Calculated properties

When Si: silicon with 1 Cu, 1 Si and 2 H added, in charge state +1, structure 11edbf is calculated with PBEsol, the energy change from the start is -0.02 eV.